Calculated properties

1. ferroelectric orthorhombic (Pca2_1) Hf0.5Zr0.5O2(001) sandwiched between RuAl(110) electrodes under short-circuit conditions, 8 cation planes thick, ordered alloy, CsCl-type RuAl strained to fit the film, abrupt single-domain model, polarization counted from cubic fluorite, with 1 O added for each outermost cation at its top interface, polarized away from the top interface, at the interface that the polarization points toward: r2SCAN+rVV10 (remark: not checked against measurements; an electrode reconstructed; the film reconstructed here) number of contacts per unit area between film Zr and electrode Ru atoms 7.6 per nm², minimum Zr(film)–Ru(electrode) interatomic distance d_min 2.47 Å, mean interfacial bond length between film Zr and electrode Ru 3.02 Å, number of contacts per unit area between film Hf and electrode Ru atoms 7.6 per nm², minimum Hf(film)–Ru(electrode) interatomic distance d_min 2.58 Å, mean interfacial bond length between film Hf and electrode Ru 3.12 Å